Calculated properties

gas-phase dissociative electron attachment e⁻ + nHexNH2 → CH3CH2CH2CH2CH2CH2NH⁻ + H, parent molecule: hexylamine; B2GP-PLYP-D3(BJ)//ωB97X-D3(BJ) (remark: not checked against measurements); thermochemical threshold E_th(0 K) 3.50 eV
gas-phase dissociative electron attachment e⁻ + Ni(acac) → Ni + acac⁻, acac: acetylacetonato; PBE0-D3(BJ)//ωB97X-D3(BJ) (remark: not checked against measurements); thermochemical threshold E_th(0 K) 1.22 eV
the gas-phase dissociative ionization e⁻ + P(OEt)2 → P(OEt) + OEt⁺ (rearranged) + 2 e⁻; PBE0-D3(BJ)//ωB97X-D3(BJ) (remark: not checked against measurements); thermochemical threshold E_th(0 K) 9.81 eV
gas-phase DI process e⁻ + TaF5(C2H4) → 2e⁻ + TaF5⁺ + C2H4; r2SCAN-D4//ωB97X-D3(BJ) (remark: not checked against measurements); thermochemical threshold E_th(0 K) 13.76 eV
e + CuCl(CO) → Cl + Cu(CO)+ + 2e (dissociative ionization, gas phase); B2GP-PLYP-D3(BJ)//ωB97X-D3(BJ) (remark: not checked against measurements); thermochemical threshold E_th(0 K) 11.67 eV
ionizing collision of an electron with a free SiClI2 molecule producing SiClI + I⁺ + 2e; ωB97M-V//ωB97X-D3(BJ) (remark: not checked against measurements); thermochemical threshold E_th(0 K) 11.62 eV
electron-impact ion-pair formation of Sr⁺ and I⁻ from gas-phase SrI; CCSD(T)//ωB97X-D3(BJ) (remark: not checked against measurements; the neutral has a lower form); thermochemical threshold E_th(0 K) 5.50 eV
the gas-phase dissociative electron attachment e⁻ + GeHFCl2 → GeHCl2 + F⁻; ωB97M-V//ωB97X-D3(BJ) (remark: not checked against measurements); thermochemical threshold E_th(0 K) 1.91 eV
the gas-phase dissociative ionization e⁻ + ZrF4(PH3) → ZrF4⁺ + PH3 + 2 e⁻; B2GP-PLYP-D3(BJ)//ωB97X-D3(BJ) (remark: not checked against measurements); thermochemical threshold E_th(0 K) 14.49 eV
polar dissociation of an isolated IrBr4 molecule to IrBr3⁺ and Br⁻ by electron impact; r2SCAN-D4//ωB97X-D3(BJ) (remark: not checked against measurements; a ground state's spin is unsure); thermochemical threshold E_th(0 K) 7.57 eV
dissociative electron attachment to gas-phase CoOF2 yielding CoF2⁻ + O; r2SCAN-D4//ωB97X-D3(BJ) (remark: not checked against measurements); thermochemical threshold E_th(0 K) 0.92 eV
ionizing collision of an electron with a free IrFCl2 molecule producing IrFCl + Cl⁺ + 2e; PBE0-D3(BJ)//ωB97X-D3(BJ) (remark: not checked against measurements); thermochemical threshold E_th(0 K) 15.60 eV
polar dissociation of an isolated GaH2(NiPr2) molecule to GaH(NiPr2)⁺ and H⁻ by electron impact; B2GP-PLYP-D3(BJ)//ωB97X-D3(BJ) (remark: not checked against measurements); thermochemical threshold E_th(0 K) 8.72 eV
e + MoO2ClBr → Br + MoO2Cl+ + 2e (dissociative ionization, gas phase); ωB97M-V//ωB97X-D3(BJ) (remark: not checked against measurements); thermochemical threshold E_th(0 K) 12.83 eV
the gas-phase dissociative electron attachment e⁻ + V(NEtMe)4 → V(NEtMe)3 + NEtMe⁻; ωB97M-V//ωB97X-D3(BJ) (remark: not checked against measurements); thermochemical threshold E_th(0 K) 2.20 eV
electron-attachment-induced cleavage of vapor-phase C2F6 into neutral C2F5 and the atomic fluorine anion, parent molecule: hexafluoroethane; CCSD(T)//ωB97X-D3(BJ) (remark: not checked against measurements); thermochemical threshold E_th(0 K) 2.03 eV
the gas-phase dissociative electron attachment e⁻ + Zr(GeH3)Cl3 → ZrCl3 + GeH3⁻; r2SCAN-D4//ωB97X-D3(BJ) (remark: not checked against measurements); thermochemical threshold E_th(0 K) 0.70 eV
gas-phase dissociative electron attachment e⁻ + HfMeF → HfF⁻ + CH3; r2SCAN-D4//ωB97X-D3(BJ) (remark: not checked against measurements; the spin-orbit correction may lower a closed shell slightly too much); thermochemical threshold E_th(0 K) 2.65 eV
gas-phase dissociative electron attachment e⁻ + SiMe2(SH) → SiMe2 + SH⁻; r2SCAN-D4//ωB97X-D3(BJ) (remark: not checked against measurements); thermochemical threshold E_th(0 K) 0.93 eV
gas-phase dissociative ionization e⁻ + Mg(NH2)(NEt2) → Mg(NH2) + NEt2⁺ (rearranged) + 2 e⁻; ωB97M-V//ωB97X-D3(BJ) (remark: not checked against measurements); thermochemical threshold E_th(0 K) 8.19 eV
the gas-phase ion-pair formation e⁻ + FeI(CO)2 → FeI(CO)⁻ + CO⁺ + e⁻; B2GP-PLYP-D3(BJ)//ωB97X-D3(BJ) (remark: not checked against measurements); thermochemical threshold E_th(0 K) 13.54 eV
gas-phase dissociative ionization e⁻ + CoCp(CO)(PH3) → CoCp(CO) + PH3⁺ + 2 e⁻; PBE0-D3(BJ)//ωB97X-D3(BJ) (remark: not checked against measurements; the double hybrid and the other functionals disagree); thermochemical threshold E_th(0 K) 10.55 eV
gas-phase electron-impact dissociative ionization B(AsH3) + e⁻ → AsH3⁺ + B + 2e⁻; CCSD(T)//ωB97X-D3(BJ) (remark: not checked against measurements); thermochemical threshold E_th(0 K) 9.88 eV
gas-phase dissociative ionization e⁻ + SiMe2(NC4H8) → SiMe2⁺ + NC4H8 + 2 e⁻, ligand: pyrrolidino; PBE0-D3(BJ)//ωB97X-D3(BJ) (remark: not checked against measurements); thermochemical threshold E_th(0 K) 10.50 eV